## LiTaO3 (R3c), structure type LiNbO3, equal biaxial tensile strain parallel to (0001), stress-free along the normal
RPBE results
remark: the structure may change to another form before the highest stress; past the first instability in r2SCAN
in-plane Cauchy stress (σ_1 + σ_2)/2 under 24% biaxial strain: 19.5 GPa